[hybrid DFT (HSE06)] YAG (Y3Al5O12) [Ia-3d], interstitial Au (remark: a lower state may be missing; spin-orbit coupling matters here, and is left out; less sure for a partly filled d or f shell; the host's gap may be too narrow; this method missed its lab check): trap level Et − Ev (+3/+1) = 1.67 eV, trap depth Ec − Et (+3/+1) = 4.61 eV, trap level Et − Ev (+1/−1) = 4.56 eV, trap depth Ec − Et (+1/−1) = 1.73 eV